Computed values

Within DFT-PBEsol, BeCdSn2P4 [No. 82] (remark: without LO-TO splitting) is found to have an ω_max(Γ) of 541 cm-1.